Relaxed structures from a DFT study of MoCl5 adsorbed on Ge(100)-(2×1), with one Cl on each dimer atom

They can include metastable forms and reference structures, such as a clean host or a free molecule. Learned potentials proposed many of the starting structures, and made any amorphous part.

A slab (Cl13Ge56H16Mo, net moment 1 μB), relaxed in r2SCAN+rVV10 with the first 32 atoms held:
86
Lattice="11.3135 0 0 0 11.3135 0 0 0 32" pbc="T T F"
H 3.676 0.848 5.005
H 9.331 0.846 5
H 4.809 1.98 5.005
H 10.467 1.982 5
H 0.846 3.675 5
H 6.505 3.676 5.005
H 1.982 4.811 5
H 7.637 4.809 5.005
H 3.675 6.503 5
H 9.333 6.505 5.005
H 4.811 7.639 5
H 10.465 7.637 5.005
H 0.848 9.333 5.005
H 6.503 9.331 5
H 1.98 10.465 5.005
H 7.639 10.467 5
Ge 2.828 0 5.937
Ge 8.485 0 5.937
Ge 0 2.828 5.937
Ge 5.657 2.828 5.937
Ge 2.828 5.657 5.937
Ge 8.485 5.657 5.937
Ge 0 8.485 5.937
Ge 5.657 8.485 5.937
Ge 1.414 1.414 7.351
Ge 7.071 1.414 7.351
Ge 4.243 4.243 7.351
Ge 9.899 4.243 7.351
Ge 1.414 7.071 7.351
Ge 7.071 7.071 7.351
Ge 4.243 9.899 7.351
Ge 9.899 9.899 7.351
Ge 11.294 0.019 8.758
Ge 2.809 2.848 8.757
Ge 8.505 2.809 8.757
Ge 0.02 5.638 8.757
Ge 5.637 5.677 8.758
Ge 2.847 8.466 8.758
Ge 8.466 8.505 8.757
Ge 5.676 11.294 8.757
Ge 4.241 1.412 10.092
Ge 7.071 4.243 10.092
Ge 9.901 7.073 10.092
Ge 1.414 9.9 10.096
Ge 9.9 1.414 10.243
Ge 1.414 4.243 10.242
Ge 4.242 7.072 10.243
Ge 7.071 9.899 10.242
Ge 2.828 0 11.471
Ge 5.655 2.827 11.462
Ge 8.487 5.659 11.462
Ge 0 8.485 11.47
Ge 8.486 -0.001 11.697
Ge 0.001 2.828 11.697
Ge 2.827 5.658 11.696
Ge 5.656 8.487 11.697
Ge 1.477 1.351 13.013
Ge 7.006 1.478 13.004
Ge 4.306 4.178 13.003
Ge 9.836 4.307 13.004
Ge 7.136 7.008 13.003
Ge 1.352 7.135 13.013
Ge 9.963 9.837 13.012
Ge 4.179 9.962 13.013
Ge 5.136 0.525 14.263
Ge 3.353 2.308 14.263
Ge 7.963 3.351 14.253
Ge 6.179 5.135 14.252
Ge 10.79 6.178 14.262
Ge 9.006 7.962 14.262
Ge 2.307 9.007 14.269
Ge 0.522 10.792 14.269
Cl 5.661 0.014 16.286
Cl 11.311 0.002 16.287
Cl 2.841 2.834 16.286
Cl 8.502 2.812 16.265
Cl 5.64 5.675 16.264
Cl 11.305 5.653 16.284
Cl 2.83 8.484 16.287
Cl 8.481 8.477 16.284
Cl 5.681 2.852 18.746
Cl 8.489 5.657 18.719
Mo 7.09 4.26 19.745
Cl 8.722 2.622 19.782
Cl 5.453 5.893 19.777
Cl 7.096 4.271 21.979

A slab (Cl13Ge56H16Mo, net moment 1 μB), relaxed in r2SCAN+rVV10 with the first 32 atoms held:
86
Lattice="11.3135 0 0 0 11.3135 0 0 0 32" pbc="T T F"
H 3.676 0.848 5.005
H 9.331 0.846 5
H 4.809 1.98 5.005
H 10.467 1.982 5
H 0.846 3.675 5
H 6.505 3.676 5.005
H 1.982 4.811 5
H 7.637 4.809 5.005
H 3.675 6.503 5
H 9.333 6.505 5.005
H 4.811 7.639 5
H 10.465 7.637 5.005
H 0.848 9.333 5.005
H 6.503 9.331 5
H 1.98 10.465 5.005
H 7.639 10.467 5
Ge 2.828 0 5.937
Ge 8.485 0 5.937
Ge 0 2.828 5.937
Ge 5.657 2.828 5.937
Ge 2.828 5.657 5.937
Ge 8.485 5.657 5.937
Ge 0 8.485 5.937
Ge 5.657 8.485 5.937
Ge 1.414 1.414 7.351
Ge 7.071 1.414 7.351
Ge 4.243 4.243 7.351
Ge 9.899 4.243 7.351
Ge 1.414 7.071 7.351
Ge 7.071 7.071 7.351
Ge 4.243 9.899 7.351
Ge 9.899 9.899 7.351
Ge 11.292 0.023 8.759
Ge 2.805 2.849 8.757
Ge 8.504 2.812 8.757
Ge 0.018 5.638 8.758
Ge 5.639 5.677 8.76
Ge 2.852 8.464 8.755
Ge 8.466 8.505 8.759
Ge 5.678 11.286 8.754
Ge 4.237 1.402 10.078
Ge 7.076 4.246 10.097
Ge 9.902 7.074 10.095
Ge 1.419 9.9 10.083
Ge 9.894 1.421 10.247
Ge 1.409 4.245 10.247
Ge 4.245 7.072 10.248
Ge 7.07 9.895 10.249
Ge 5.655 2.808 11.44
Ge 8.488 5.667 11.477
Ge 0.014 8.489 11.457
Ge 2.827 11.309 11.462
Ge 8.481 0.004 11.7
Ge 11.301 2.839 11.708
Ge 2.828 5.659 11.698
Ge 5.658 8.481 11.714
Ge 1.473 1.352 12.995
Ge 6.987 1.478 13.005
Ge 4.314 4.155 12.971
Ge 9.828 4.331 13.032
Ge 7.149 7.009 13.036
Ge 1.35 7.138 13.011
Ge 9.97 9.837 12.989
Ge 4.177 9.965 13.015
Ge 6.17 5.113 14.248
Ge 5.118 0.527 14.277
Ge 3.331 2.313 14.256
Ge 8.003 3.294 14.302
Ge 10.808 6.195 14.301
Ge 9.02 7.996 14.285
Ge 2.298 9.018 14.263
Ge 0.522 10.795 14.253
Cl 5.005 5.996 15.932
Cl 8.847 2.405 16.067
Cl 2.682 2.853 16.231
Cl 8.486 8.796 16.207
Cl 0.197 5.671 16.26
Cl 2.747 8.599 16.325
Cl 0.091 11.256 16.306
Cl 5.62 11.278 16.291
Cl 8.176 5.565 17.204
Cl 5.888 3.312 17.455
Mo 6.131 5.401 18.342
Cl 6.015 7.659 18.445
Cl 4.011 5.237 19.236
Cl 7.128 4.904 20.273

A slab (Cl13Ge56H16Mo, net moment 1 μB), relaxed in r2SCAN+rVV10 with the first 32 atoms held:
86
Lattice="11.3135 0 0 0 11.3135 0 0 0 32" pbc="T T F"
H 3.676 0.848 5.005
H 9.331 0.846 5
H 4.809 1.98 5.005
H 10.467 1.982 5
H 0.846 3.675 5
H 6.505 3.676 5.005
H 1.982 4.811 5
H 7.637 4.809 5.005
H 3.675 6.503 5
H 9.333 6.505 5.005
H 4.811 7.639 5
H 10.465 7.637 5.005
H 0.848 9.333 5.005
H 6.503 9.331 5
H 1.98 10.465 5.005
H 7.639 10.467 5
Ge 2.828 0 5.937
Ge 8.485 0 5.937
Ge 0 2.828 5.937
Ge 5.657 2.828 5.937
Ge 2.828 5.657 5.937
Ge 8.485 5.657 5.937
Ge 0 8.485 5.937
Ge 5.657 8.485 5.937
Ge 1.414 1.414 7.351
Ge 7.071 1.414 7.351
Ge 4.243 4.243 7.351
Ge 9.899 4.243 7.351
Ge 1.414 7.071 7.351
Ge 7.071 7.071 7.351
Ge 4.243 9.899 7.351
Ge 9.899 9.899 7.351
Ge 11.29 0.021 8.759
Ge 2.809 2.848 8.759
Ge 8.501 2.809 8.757
Ge 0.028 5.635 8.754
Ge 5.637 5.675 8.76
Ge 2.849 8.461 8.755
Ge 8.465 8.509 8.757
Ge 5.676 11.296 8.758
Ge 4.239 1.412 10.095
Ge 7.067 4.238 10.097
Ge 9.912 7.077 10.077
Ge 1.414 9.894 10.082
Ge 9.893 1.419 10.247
Ge 1.419 4.243 10.249
Ge 4.242 7.069 10.247
Ge 7.069 9.905 10.247
Ge 8.506 5.658 11.439
Ge 5.646 2.827 11.479
Ge 0.005 8.486 11.462
Ge 2.825 11.3 11.457
Ge 8.475 0.013 11.708
Ge 11.311 2.832 11.699
Ge 2.833 5.655 11.714
Ge 5.655 8.486 11.697
Ge 1.477 1.343 12.988
Ge 6.983 1.486 13.033
Ge 4.304 4.165 13.039
Ge 9.836 4.326 13.004
Ge 7.159 7 12.968
Ge 1.35 7.138 13.015
Ge 9.962 9.841 12.995
Ge 4.177 9.964 13.011
Ge 6.202 5.146 14.248
Ge 5.12 0.507 14.302
Ge 3.316 2.293 14.285
Ge 8.021 3.312 14.302
Ge 10.788 6.196 14.275
Ge 9.001 7.982 14.255
Ge 2.297 9.016 14.263
Ge 0.519 10.791 14.253
Cl 5.334 6.322 15.933
Cl 8.91 2.47 16.067
Cl 2.505 2.823 16.204
Cl 8.464 8.622 16.234
Cl 0.033 5.692 16.29
Cl 2.715 8.564 16.324
Cl 5.646 11.116 16.259
Cl 0.055 11.22 16.305
Cl 5.739 3.143 17.174
Cl 8.001 5.417 17.474
Mo 5.902 5.175 18.336
Cl 3.643 5.296 18.421
Cl 6.064 7.286 19.25
Cl 6.373 4.155 20.261

A slab (Cl13Ge56H16Mo, net moment 1 μB), relaxed in r2SCAN+rVV10 with the first 32 atoms held:
86
Lattice="11.3135 0 0 0 11.3135 0 0 0 32" pbc="T T F"
H 3.676 0.848 5.005
H 9.331 0.846 5
H 4.809 1.98 5.005
H 10.467 1.982 5
H 0.846 3.675 5
H 6.505 3.676 5.005
H 1.982 4.811 5
H 7.637 4.809 5.005
H 3.675 6.503 5
H 9.333 6.505 5.005
H 4.811 7.639 5
H 10.465 7.637 5.005
H 0.848 9.333 5.005
H 6.503 9.331 5
H 1.98 10.465 5.005
H 7.639 10.467 5
Ge 2.828 0 5.937
Ge 8.485 0 5.937
Ge 0 2.828 5.937
Ge 5.657 2.828 5.937
Ge 2.828 5.657 5.937
Ge 8.485 5.657 5.937
Ge 0 8.485 5.937
Ge 5.657 8.485 5.937
Ge 1.414 1.414 7.351
Ge 7.071 1.414 7.351
Ge 4.243 4.243 7.351
Ge 9.899 4.243 7.351
Ge 1.414 7.071 7.351
Ge 7.071 7.071 7.351
Ge 4.243 9.899 7.351
Ge 9.899 9.899 7.351
Ge 11.295 0.017 8.758
Ge 8.506 2.804 8.757
Ge 2.808 2.852 8.755
Ge 0.02 5.639 8.76
Ge 5.63 5.679 8.754
Ge 2.848 8.466 8.759
Ge 8.469 8.504 8.757
Ge 5.68 11.292 8.759
Ge 4.243 1.42 10.083
Ge 7.059 4.237 10.077
Ge 9.904 7.076 10.098
Ge 1.418 9.902 10.095
Ge 9.902 1.409 10.247
Ge 1.416 4.245 10.247
Ge 4.239 7.07 10.249
Ge 7.078 9.895 10.247
Ge 8.465 5.656 11.439
Ge 2.832 0.014 11.457
Ge 5.653 2.827 11.462
Ge 0.011 8.487 11.479
Ge 0.002 2.828 11.697
Ge 2.825 5.658 11.714
Ge 5.661 8.482 11.699
Ge 8.497 11.301 11.709
Ge 1.481 1.35 13.012
Ge 7.01 1.473 12.995
Ge 4.308 4.176 13.015
Ge 9.812 4.314 12.969
Ge 7.135 6.988 13.005
Ge 1.354 7.149 13.038
Ge 9.988 9.828 13.034
Ge 4.181 9.971 12.987
Ge 10.77 6.168 14.248
Ge 5.139 0.523 14.253
Ge 3.361 2.298 14.264
Ge 7.971 3.332 14.255
Ge 6.184 5.118 14.276
Ge 8.951 8.001 14.303
Ge 2.342 9.02 14.285
Ge 0.538 10.807 14.302
Cl 0.327 4.994 15.933
Cl 8.064 8.841 16.07
Cl 8.509 2.693 16.234
Cl 3.154 8.491 16.203
Cl 5.604 0.093 16.305
Cl 0.013 0.197 16.26
Cl 2.944 2.75 16.325
Cl 5.628 5.621 16.292
Cl 11.236 8.172 17.18
Cl 8.977 5.896 17.482
Mo 11.078 6.138 18.34
Cl 2.024 6.018 18.419
Cl 10.92 4.026 19.252
Cl 10.611 7.156 20.267

A slab (Cl13Ge56H16Mo, net moment 1 μB), relaxed in r2SCAN+rVV10 with the first 32 atoms held:
86
Lattice="11.3135 0 0 0 11.3135 0 0 0 32" pbc="T T F"
H 3.676 0.848 5.005
H 9.331 0.846 5
H 4.809 1.98 5.005
H 10.467 1.982 5
H 0.846 3.675 5
H 6.505 3.676 5.005
H 1.982 4.811 5
H 7.637 4.809 5.005
H 3.675 6.503 5
H 9.333 6.505 5.005
H 4.811 7.639 5
H 10.465 7.637 5.005
H 0.848 9.333 5.005
H 6.503 9.331 5
H 1.98 10.465 5.005
H 7.639 10.467 5
Ge 2.828 0 5.937
Ge 8.485 0 5.937
Ge 0 2.828 5.937
Ge 5.657 2.828 5.937
Ge 2.828 5.657 5.937
Ge 8.485 5.657 5.937
Ge 0 8.485 5.937
Ge 5.657 8.485 5.937
Ge 1.414 1.414 7.351
Ge 7.071 1.414 7.351
Ge 4.243 4.243 7.351
Ge 9.899 4.243 7.351
Ge 1.414 7.071 7.351
Ge 7.071 7.071 7.351
Ge 4.243 9.899 7.351
Ge 9.899 9.899 7.351
Ge 11.294 0.019 8.758
Ge 2.809 2.848 8.756
Ge 8.505 2.809 8.758
Ge 0.019 5.638 8.757
Ge 5.638 5.676 8.758
Ge 2.847 8.466 8.758
Ge 8.466 8.504 8.757
Ge 5.676 11.294 8.757
Ge 4.242 1.414 10.091
Ge 7.072 4.242 10.095
Ge 9.9 7.071 10.092
Ge 1.413 9.9 10.095
Ge 9.899 1.414 10.244
Ge 1.414 4.242 10.241
Ge 4.242 7.071 10.242
Ge 7.071 9.899 10.241
Ge 2.828 0.003 11.467
Ge 5.656 2.825 11.467
Ge 8.488 5.657 11.467
Ge 11.311 8.485 11.468
Ge 0.001 2.83 11.696
Ge 2.828 5.656 11.695
Ge 5.657 8.486 11.694
Ge 8.484 11.312 11.697
Ge 1.477 1.353 13.01
Ge 7.007 1.474 13.011
Ge 4.304 4.178 13.007
Ge 9.839 4.306 13.01
Ge 7.136 7.009 13.005
Ge 1.35 7.132 13.007
Ge 9.959 9.836 13.011
Ge 4.181 9.964 13.006
Ge 5.134 0.52 14.267
Ge 3.352 2.306 14.265
Ge 7.964 3.349 14.258
Ge 6.182 5.132 14.25
Ge 10.791 6.181 14.265
Ge 9.005 7.962 14.267
Ge 2.303 9.011 14.251
Ge 0.521 10.792 14.259
Cl 2.839 2.836 16.287
Cl 8.474 2.838 16.283
Cl 5.69 5.636 16.281
Cl 0.007 5.668 16.287
Cl 2.807 8.518 16.281
Cl 8.473 8.47 16.288
Cl 0.011 11.301 16.284
Cl 5.642 11.302 16.288
Cl 2.871 5.694 18.687
Cl 5.601 8.434 18.737
Cl 5.892 5.456 19.836
Mo 4.219 7.046 19.823
Cl 2.624 8.713 19.845
Cl 4.278 7.096 22.055
